| compound | symmetry | system | theory | result | expt. |
|---|---|---|---|---|---|
| CPd3Pu | Pm-3m, No. 221 | - | PBEsol | density ρ 12.36 g/cc; average distance from each atom to its closest neighbor 2.306 Å; lattice constant a 4.260 Å; average Pd-site bond length (2 nearest neighbors) 2.130 Å | - |
| CrAlF6 | P4/mmm | P4/mmm order with 67% unlike pairs | HSE06 | density ρ 3.145 g/cc; average distance from each atom to its closest neighbor 1.820 Å | - |
| GeS4SbSc | R3m, No. 160 | - | r2SCAN+rVV10 | density ρ 3.884 g/cc; average distance from each atom to its closest neighbor 2.558 Å; lattice constant a 3.740 Å; c 38.92 Å; d_avg (S site to first-shell neighbours) 2.647 Å | - |
| Ni4FeAl5 | P4/mmm | - | PBEsol | density ρ 6.055 g/cc; average distance from each atom to its closest neighbor 2.464 Å; lattice constant a 2.862 Å; c 14.25 Å; average Ni-site bond length (12 nearest neighbors) 2.607 Å | - |
| B1 thallium chloride | - | -2% isotropic strain within the (110) plane | PBEsol | density ρ 6.398 g/cc; average distance from each atom to its closest neighbor 3.102 Å; shortest Tl nearest-neighbour distance 3.102 Å; distance from Tl to its farthest first-shell neighbor 3.169 Å; out-of-plane strain ε⊥ for the (110) orientation 2.215 % | unstrained TlCl (NaCl structure, Fm-3m): density 6.37 g/cm³ |
| Be2Cd3Te5 | R3m, No. 160 | - | r2SCAN | density ρ 5.481 g/cc; average distance from each atom to its closest neighbor 2.626 Å; lattice constant a 4.366 Å; c 54.69 Å; average Be-site bond length (4 nearest neighbors) 2.574 Å | - |
| C3Hf2Nb2 | C2/m, No. 12 | - | r2SCAN | density ρ 10.26 g/cc; average distance from each atom to its closest neighbor 2.199 Å; lattice constant a 10.80 Å; b lattice parameter 3.234 Å; c 5.508 Å; conventional-cell β 103.1 degrees | - |
| SnHg2ZnTe4 | R3m | - | r2SCAN | density ρ 8.104 g/cc; average distance from each atom to its closest neighbor 2.972 Å; lattice constant a 4.292 Å; c 42.22 Å; average Sn-site bond length (6 nearest neighbors) 3.074 Å | - |
| CoPt9W2 | P4/mmm, No. 123 | - | r2SCAN | density ρ 20.05 g/cc; average distance from each atom to its closest neighbor 2.725 Å; lattice constant a 3.943 Å; c 11.62 Å; average Co-site bond length (12 nearest neighbors) 2.772 Å | - |
| In2YZn | P4/nmm, No. 129 | - | r2SCAN | density ρ 6.921 g/cc; average distance from each atom to its closest neighbor 2.982 Å; lattice constant a 4.451 Å; c 9.300 Å; average In-site bond length (8 nearest neighbors) 3.137 Å | - |
| CoGeNi | I4mm, No. 107 | - | PBEsol | density ρ 9.311 g/cc; average distance from each atom to its closest neighbor 2.400 Å; lattice constant a 2.842 Å; average Ni-site bond length (14 nearest neighbors) 2.622 Å | - |
| WAsBi | I4/mmm | - | r2SCAN+rVV10 | density ρ 11.51 g/cc; average distance from each atom to its closest neighbor 2.809 Å; lattice constant a 3.225 Å; c 25.97 Å; average As-site bond length (9 nearest neighbors) 2.941 Å | - |